First-principles data

With r2SCAN, we obtain for a symmetric Σ5 [001] tilt grain boundary on the (310) plane of CsCl-type RuAl containing Ag in place of Ru (1.18 solute atoms per nm²) (remark: not checked against measurements; the solute's site lies off the boundary plane) an energy of segregation from the same kind of site in bulk RuAl to the most stable site (negative if bound) of -0.02 eV.